Computed values

a free-standing (100) slab of monoclinic (P21/c) HfO2 with 6 cation layers (with 1 HCl taken up on each face per 27 Å² cell) was studied in one-shot HSE06 on r2SCAN+rVV10 orbitals and geometries (remark: not checked against measurements; sensitive to the arrangement of H; the k-mesh can miss a band edge), where its electron affinity (from the bulk band edge, mean of both faces) equals 3.70 eV.